Relaxed structures from a DFT study of an O vacancy near the interface of Al-doped HfO2/SiO2 on Si(001)

They can include metastable forms and reference structures, such as a clean host or a free molecule. Learned potentials proposed many of the starting structures, and made any amorphous part.

A reaction's end (Al4H6Hf30O129Si122), relaxed in HSE06:
291
Lattice="10.8885 0 0 0 10.8885 0 1.0586 -0.7859 38.2747" pbc="T T T"
O 2.972 2.796 0.157
Si 9.402 9.172 0.301
Si 1.965 1.541 0.389
Si 9.945 4.226 0.469
Si 1.214 6.472 0.535
Si 7.253 6.908 0.55
Si 6.455 0.741 0.573
Si 4.101 3.831 0.688
Si 4.806 9.915 0.654
Si 0.218 2.581 1.662
Si 0.092 8.102 1.749
Si 8.307 10.746 1.706
Si 8.398 5.342 1.84
Si 5.678 8.098 1.825
Si 2.981 10.83 1.784
Si 5.63 2.549 1.867
Si 2.857 5.403 1.855
Si 9.704 1.25 3.026
Si 1.516 3.949 3.148
Si 7.006 3.967 3.138
Si 4.258 6.761 3.147
Si 1.538 9.449 3.054
Si 9.697 6.739 3.208
Si 7.038 9.406 3.213
Si 4.241 1.269 3.261
Si 0.173 -0.088 4.426
Si 8.375 2.608 4.463
Si 0.174 5.335 4.505
Si 5.619 5.352 4.469
Si 2.877 8.108 4.479
Si 5.633 10.772 4.54
Si 2.868 2.639 4.556
Si 8.346 8.057 4.584
Si 6.997 1.276 5.847
Si 4.259 4.011 5.849
Si 1.539 6.714 5.838
Si 9.728 9.452 5.845
Si 1.496 1.255 5.861
Si 9.691 3.982 5.861
Si 6.951 6.691 5.888
Si 4.235 9.432 5.88
Si 2.865 -0.094 7.228
Si 8.348 -0.091 7.191
Si 5.613 2.637 7.192
Si 11.038 2.62 7.225
Si 8.319 5.33 7.232
Si 2.901 5.365 7.198
Si 5.583 8.058 7.235
Si 11.056 8.069 7.194
Si 1.537 4 8.545
Si 6.971 9.45 8.546
Si 4.245 1.286 8.56
Si 9.669 1.257 8.576
Si 6.946 3.979 8.587
Si 4.226 6.7 8.598
Si 9.681 6.727 8.569
Si 1.496 9.418 8.574
Si 5.618 -0.075 9.906
Si 11.006 -0.122 9.928
Si 2.879 2.643 9.922
Si 8.29 2.594 9.925
Si 11.069 5.363 9.896
Si 2.848 8.061 9.925
Si 8.3 8.091 9.926
Si 5.589 5.341 9.95
Si 1.5 1.247 11.231
Si 9.684 3.98 11.186
Si 4.237 9.437 11.211
Si 6.946 1.259 11.342
Si 4.234 3.982 11.321
Si 1.504 6.713 11.317
Si 6.926 6.745 11.289
Si 9.624 9.447 11.332
Si 10.993 2.596 12.544
Si 8.355 5.353 12.524
Si 2.9 -0.096 12.552
Si 5.512 8.104 12.643
Si 5.589 2.626 12.703
Si 2.893 5.364 12.676
Si 10.998 8.075 12.654
Si 8.252 -0.112 12.757
Si 1.48 3.941 13.875
Si 6.979 4.087 13.937
Si 1.539 9.444 13.911
Si 4.201 1.226 14.013
Si 9.644 1.316 14.026
Si 9.63 6.693 13.982
Si 4.203 6.737 14.101
Si 6.82 9.418 14.11
Si 0.47 0.191 15.169
Si 2.62 2.428 15.239
Si 10.842 5.082 15.199
Si 6.108 5.866 15.208
Si 7.795 7.571 15.158
Si 8.534 2.995 15.288
Si 2.925 8.265 15.411
Si 5.15 10.501 15.461
O 1.518 1.309 15.737
O 9.706 4.041 15.729
O 4.048 9.358 15.876
H 3.208 3.068 16.44
O 0.778 5.537 16.522
O 10.874 10.259 16.489
H 8.135 7.878 16.563
O 7.817 2.599 16.7
O 5.898 5.411 16.767
O 2.157 7.717 16.762
O 5.526 0.31 16.88
Si 1.112 6.735 17.54
O 9.748 1.314 17.848
Si 10.329 -0.185 17.924
O 10.59 7.437 17.908
Si 8.329 2.031 18.123
Si 5.467 5.506 18.305
Si 5.91 0.132 18.448
O 3.969 4.905 18.41
O 9.21 9.634 18.356
O 7.261 0.983 18.661
O 6.218 9.465 18.717
O 1.732 6.122 18.906
O 5.523 7.011 18.872
Si 9.537 8.146 18.909
O 8.059 7.502 18.991
O 0.569 -0.268 19.079
O 6.407 4.588 19.223
O 8.528 3.146 19.282
Si 6.594 8.082 19.446
O 4.825 0.716 19.5
Si 2.88 5.187 19.565
O 2.276 3.783 20.166
Si 7.566 4.077 20.185
O 10.221 8.191 20.369
Si 11.213 0.313 20.573
H 1.192 1.469 20.587
O 9.614 0.746 20.748
O 8.493 5.301 20.736
O 3.621 5.912 20.807
O 6.566 8.251 21.045
O 6.885 0.234 21.324
Hf 4.932 0.899 21.469
O 6.878 3.328 21.461
Si 2.139 3.31 21.72
Si 8.394 0.478 21.761
O 0.675 10.179 21.762
H 0.884 2.646 22.078
Si 9.003 5.857 22.146
O 3.428 2.394 22.198
O 1.937 7.883 22.201
Hf 10.837 8.363 22.199
O 3.886 10.357 22.18
O 10.633 5.959 22.276
O 8.727 7.42 22.523
Al 7.453 8.651 22.457
O 1.989 4.665 22.625
Hf 3.131 6.439 22.619
O 8.823 9.941 22.586
O 8.393 1.512 23.033
O 8.308 4.897 23.27
O 5.6 1.561 23.364
Hf 7.011 3.034 23.444
O 4.266 7.776 23.526
Hf 2.901 9.46 23.601
Al 11.459 5.352 23.746
O 6.803 8.931 24.031
O 0.819 8.988 24.171
O 5.268 3.837 24.41
Hf 3.949 2.149 24.468
O 2.015 6.161 24.473
Hf 9.018 0.012 24.572
O 2.721 0.471 24.59
O 10.627 1.025 24.594
O 10.556 4.108 24.626
O 10.338 6.596 24.812
O 2.405 3.405 25
Hf 8.787 5.364 25.289
O 6.991 6.284 25.332
Hf 5.571 8.023 25.261
O 7.692 3.58 25.371
O 3.977 9.371 25.415
Hf 11.45 2.516 25.529
O 7.852 1.008 25.694
O 4.408 6.316 25.907
Hf 11.1 8.169 25.904
O 9.498 9.486 25.949
Hf 5.808 4.774 26.188
Hf 2.621 5.212 26.17
O 4.43 1.476 26.359
Hf 3.009 -0.107 26.643
O 1.638 1.469 26.902
Hf 8.226 2.322 27.118
O 4.057 4.081 27.069
O 1.365 6.709 27.093
O 6.489 8.566 27.089
O 1.563 9.275 27.06
O 10.205 2.306 27.224
O 1.045 4.22 27.161
O 8.907 4.713 27.259
O 9.727 7.392 27.377
O 6.409 3.253 27.591
O 6.279 5.858 27.95
Hf 8.636 9.151 27.87
Hf 10.567 5.617 28.119
O 8.078 0.307 28.22
O 3.946 8.999 28.222
Hf 4.521 2.41 28.294
O 3.217 0.742 28.555
Hf 1.061 2.541 28.575
Hf 2.115 7.989 28.635
Hf 5.714 7.664 28.754
O 3.619 6.551 29
O 10.202 9.59 29.061
O 2.837 3.283 29.243
Hf 7.147 4.654 29.267
O 5.539 0.878 29.414
O 8.073 2.779 29.407
O 7.709 8.192 29.363
O 10.966 4.085 29.54
O 11.593 6.679 29.647
O 8.983 5.702 29.828
Hf 3.964 -0.589 29.865
O 5.307 3.857 29.857
Hf 7.506 0.995 29.975
O 1.961 9.454 30.074
Hf 3.665 4.983 30.225
O 11.712 1.385 30.271
O 6.512 6.282 30.5
O 5.14 8.654 30.486
Hf 10.936 -0.566 30.691
Al 8.148 7.062 30.768
O 8.981 0.106 31.067
Hf 10.988 5.355 31.118
O 2.03 4.901 31.451
O 3.897 -0.06 31.744
O 6.643 0.34 31.785
O 4.102 6.139 31.807
Al 1.237 2.082 31.891
O 7.545 8.223 32.025
O 9.509 6.584 32.099
O 10.946 3.405 32.325
Hf 5.501 7.6 32.274
O 10.128 9.128 32.258
Si 5.225 0.03 32.61
O 11.485 0.566 32.619
O 2.774 2.433 32.603
O 0.966 7.054 32.564
Hf 8 10.018 32.742
Si 10.41 7.677 32.947
O 7.302 3.438 33.163
O 5.744 9.501 33.196
Hf 2.614 6.02 33.251
O 6.303 6.036 33.261
O 3.582 7.985 33.386
O 5.151 1.383 33.461
O 4.695 3.914 33.5
O 9.191 1.383 33.567
Si 3.959 2.465 33.681
Si 6.2 4.533 33.769
Si 10.716 0.886 34.015
Si 11.012 3.667 33.991
Si 8.339 2.695 34.193
O 1.106 4.882 34.16
O 9.478 3.815 34.522
O 10.145 7.953 34.536
O 11.454 2.203 34.609
O 3.536 -0.467 34.672
O 7.648 -0.476 34.677
Si 3.242 8.84 34.735
O 10.681 -0.373 35
O 3.486 5.839 35.023
O 1.656 8.631 34.994
O 3.53 2.094 35.211
O 6.572 4.524 35.324
O 7.567 2.031 35.432
Si 11.047 8.989 35.46
Si 7.115 0.514 35.844
Si 3.915 0.632 35.834
O 4.049 8.193 35.969
O 5.505 0.485 36.136
Si 3.906 6.616 36.351
Si 6.369 4.927 36.848
O 5.306 6.127 36.977
O 2.942 0.251 37.087
O 10.886 8.877 37.051
O 7.849 0.207 37.252
H 10.349 2.898 37.525
O 7.76 5.416 37.468
O 2.799 6.486 37.503
H 5.588 8.821 37.512
O 5.863 3.622 37.623
O 1.232 4.551 38.261
O 9.368 7.227 38.263
